First-principles data

crystal	symmetry	case	functional	remark	result
Sc₂BiO₂	I4/mmm, no. 139	-	LDA	-	volume 16 Å³/atom
Ti₄Rh	R3̄m, no. 166	-	r²SCAN	-	volume 16 Å³/atom
Ta₄W	R3̄m, no. 166	-	r²SCAN	-	lowest optical phonon at the zone centre (negative if imaginary) 129.0 cm⁻¹
TiRu₂PtAl₂	Cmmm, no. 65	-	PBEsol	-	volume 14 Å³/atom
Cs₄BiSb₃N₄	Cm, no. 8	-	PBEsol	-	computed band gap 0.0 eV
Lu2PbI2	R-3m	-2.25% biaxial strain in the (0001) plane, other dimensions held	r2SCAN+D3(BJ)	without LO-TO splitting	highest zone-center phonon frequency 149 cm-1
In₂Ga₂N₃Sb	R3m, no. 160	at p = 8 GPa	HSE12	-	density of states within about 0.2 eV of the Fermi level 0.069 states/eV per atom
RhCu₂Al	P4/mmm, no. 123	-	vdW-DF	-	formation energy -0.4 eV/atom
Y₃GaSe₂	Immm, no. 71	-	PET-OMAD-S (machine-learned potential)	without LO-TO splitting	highest zone-center phonon frequency 203 cm-1
ordered CdBr₁.₂₅Cl₀.₇₅	Pm, no. 6	-	r2SCAN+D3(BJ)	-	density 4.803 g/cm³; mean distance to the nearest neighbour 2.706 Å; lattice constant a 6.797 Å; lattice constant b 3.937 Å; lattice constant c 12.52 Å; β of the conventional cell 99.58 °
CuAl2AsSe2	I-4m2	-	PBEsol	-	mean electron effective mass 0.13 m_e
Nb₃Te₂	I4/mmm, no. 139	(001) plane strained biaxially by -1%	rVV10	without LO-TO splitting	highest zone-center phonon frequency 253 cm-1
Mg4SSe2Te	P-4m2	-1.6% uniaxial strain along [110]	r2SCAN0	-	computed smallest direct gap 3.938 eV
Ga₅N₄P	Imm2, no. 44	-	PET-MAD-S 1.6 (machine-learned potential)	-	bulk modulus 155 GPa
MgCo₃Al₂	P4/mmm, no. 123	-	SCAN+rVV10	-	density of states within about 0.2 eV of the Fermi level 0.298 states/eV per atom
CaPd₂	Imma, no. 74	-	LDA	doubtful: it includes the strain energy of another functional's geometry	formation energy -0.5 eV/atom
double perovskite Ba₂CdTeO₆	-	-	r²SCAN	-	volume 15 Å³/atom
ReAlPb	P4/nmm, no. 129	-	HSE06	-	computed band gap 0.0 eV
ScGeSbSe4	R3m	-	LDA	-	elastic constant C33 62.63 GPa; elastic constant C44 38.08 GPa; Poisson's ratio (Hill average) 0.232
Sr2CuO3	Immm	+2.4% biaxial strain in the (001) plane, other dimensions held	HSE06	without LO-TO splitting	highest zone-center phonon frequency 483 cm-1
Ga2Al4P3Bi3	P-4m2	-	PET-MAD-S 1.6+D3(BJ) (machine-learned potential)	without LO-TO splitting	highest zone-center phonon frequency 394 cm-1
Ba₂LaTaO₆	Fm3̄m, no. 225	-	rev-vdW-DF2	-	computed band gap 3.6 eV
LiIrAs₂O₆	R3, no. 146	-	r²SCAN	doubtful: two programs disagree under PBEsol	volume 12 Å³/atom
Hf₂C	R3̄m, no. 166	-	r²SCAN	without LO-TO splitting	highest zone-center phonon frequency 599 cm-1